First-principles data

Compound & Symmetry & Theory & Shear modulus (Hill average) [GPa] & Young's modulus (Hill average) [GPa] & Elastic constant C11 [GPa] & Elastic constant C12 [GPa] & Elastic constant C13 [GPa] & Elastic constant C33 [GPa] \\
\hline
chalcopyrite copper gallium selenide & I-42d & r2SCAN & 32.37 & 84.11 & 96.62 & 55.35 & 56.58 & 98.13 \\